{"compound": "4H-carborundum", "system": "Ru_Si defect, 4H polytype, Si(h) site, q = -1, S = 1/2, symmetry ~Cs", "method": "PBEsol on HSE06 geometries", "total net spin on carbon atoms [electrons]": 0.36, "total net spin on ruthenium atoms [electrons]": 0.34, "total net spin on silicon atoms [electrons]": 0.30}